DFT results

## zinc-blende GaAs in F-43m, +2% uniaxial strain along [111]
bond-order (force field) results
softest optical mode frequency at q = 0 (negative if unstable): 300.6 cm-1

## alpha-cristobalite GeO2 in #92
PET-OMat-S (machine-learned potential) results
softest optical mode frequency at q = 0 (negative if unstable): 56.40 cm-1

## HgZnSeTe in #25
PBE results
softest optical mode frequency at q = 0 (negative if unstable): 31.58 cm-1

## B8N6PAs in #25
PBE+D3(BJ) results
softest optical mode frequency at q = 0 (negative if unstable): -220.0 cm-1